{"formula": "rocksalt BaS", "xc": "PW91", "computed band gap [eV]": 2.22, "observed": "band gap 3.81 eV (NaCl type, single crystal, 2 K, indirect, X conduction band to Gamma valence band)"}